- CoPdSi [P4/nmm], (100) facet, 3.5 Å thick layer: r2SCAN+rVV10 DOS within ~0.2 eV of E_F 0.572 states/eV per atom, spin polarization near the Fermi level -24.73 %, largest local spin magnetic moment μ_spin 1.597 Bohr magnetons
- TiPdGe [P31m], Cr substituting for Ti, 1 in 9: r2SCAN meta-GGA a 6.575 Å, c-axis lattice parameter 3.738 Å, average distance from the dopant site to its 11 nearest neighbors 2.853 Å, per-atom volume change ΔV/V_0 0.074 %